DFT results

Formula	System	Functional	Remark	Result
aqueous etch step in which HF breaks the Si-O bond in borosilicate glass modeled as the cluster Si(OH)3-OB(OH)3⁻	3 further explicit waters, etchant at 1 mol/L, associative path	PBE0-D3(BJ)/SMD//B3LYP-D4	this method missed its lab check	free energy of the pre-reaction complex with respect to the isolated reactants at 25 °C -4.6 kJ/mol; first transition-state free energy with respect to infinitely separated reactants (silicon–fluorine bond formation and hydrogen transfer, 25 °C) 59.1 kJ/mol; Gibbs free energy change for forming the intermediate adduct from the separated reactants at 25 °C 14.1 kJ/mol; ΔG(isolated reactants → transition state 2) for cleavage of the Si–O bond at 25 °C 18.2 kJ/mol; ΔGPC relative to isolated reactants (T = 25 °C) -14.7 kJ/mol
cluster of 5 Ir atoms on Ru(0001)	unreacted with the surface	r2SCAN+rVV10	this method missed its lab check; a larger cell may hold a lower, longer shape	energy of the heaped or upright form less the flat-lying form 1.45 eV
low-density amorphous SiO2	reaction Si-O + HF → Si-F + H-O of one molecule with one Si-O bond, at one 1.63 Å bond picked for a low product, with the attacked Si bonded to 4 O, and the leaving O to 2 Si at an angle of 160° to the bond	transition-state theory on r2SCAN+rVV10	not checked against measurements; the glass is a bond-switching model; no tunnelling or back reaction	log10 of the attempt frequency in s⁻¹ at 900 °C, including the zero-point energy factor 12.2
m-phase HfO2(001) on an amorphous SiO2 layer	O vacancy with 2 La in place of 2 Hf beside it (charge -1; spin moment 1 μB; 0.9 Å into the monoclinic HfO2 from the interface; nearest its centre are La at 1.8 Å, La at 1.9 Å and O at 2.3 Å) in a stack	PBEsol on HSE06 geometries	atoms' shifts narrowly missed their lab check; one small model of the interface; includes a wider rearrangement of the stack	defect-induced initial-state Si 2p CLS of a single atom at 4.8 Å from the centre of the defect -0.85 eV
anatase TiO2	Ga(i) center, in the lowest form on its migration path	DFT-PBEsol	not checked against measurements	relaxation volume ΔV_rel of the +3 charge state, Fermi energy at the valence band edge 11.8 Å^3; Ω_rel for q = +3 with EF at the conduction-band minimum 8.1 Å^3
the gas-phase silylation MoCl5 + SiH2Cl2 → Mo(SiHCl2)Cl4 + HCl	-	PW6B95-D3(BJ)//ωB97X-D3(BJ) (ωB97X-V for some structures)	not checked against measurements	H(TS) − H(separated reactants) at 298 K on the doublet (S = 1/2) surface 82.6 kJ/mol
hydrogen interstitial (H_i) in amorphous In-Ga oxide with In:Ga = 1:2	-	DFT-HSE06	a learned potential made the glass; not checked against measurements; in r2SCAN it would probably ionise first at some sites	std. dev. of the lowest single-hop energy barrier over sites, H migration among metal sites, charge state -1 0.36 eV
amorphous SiO2 containing one OH for every six silicon atoms (simulated as Si36O75H6)	one He atom, at one cell's bottleneck, in a ring of 9 Si and 9 O atoms, centred 2.05 Å from the nearest atom of the undisturbed glass, closest contact He to O 2.33 Å	r2SCAN on r2SCAN+rVV10 geometries	not checked against measurements; the glass is a bond-switching model	permeation activation energy EP (maximum along the most favorable pathway through the glass, measured from the free gas) 0.32 eV; overall diffusion barrier along the optimal minimum-energy path (MEP) through the glass, referenced to the lowest-energy site 0.32 eV